Calculated properties

r2SCAN+rVV10 run on cadmium(0001)–palladium silicide (11−21) (Fe2P structure) interface finished: separation work = 1.77 J/m2, Wad (capped at 2γ_metal) = 0.92 J/m2, equilibrium wetting angle θeq = 0 deg, interface spacing = 2.14 angstrom